Simulation summary

Formula & Space group & Method & Remark & Result \\
\hline
SnSi3O8 & Pmmm & mBJ & - & direction-averaged hole mass m$_h$ (harmonic mean) 1.661 m_e \\
hexagonal AgRbS & P$\bar{6}$m2 & PBEsol & doubtful: the gap is so narrow that the bands may be inverted & direction-averaged hole mass m$_h$ (harmonic mean) 0.348 m_e \\
tetragonal MoCs$_2$OBr$_5$ & I4mm & PBEsol & - & direction-averaged hole mass m$_h$ (harmonic mean) 2.116 m_e; largest atomic spin magnetic moment 0.435 μB \\
orthorhombic ZnGe$_3$O$_4$ & Pmm2 & LDA & - & direction-averaged hole mass m$_h$ (harmonic mean) 0.709 m_e \\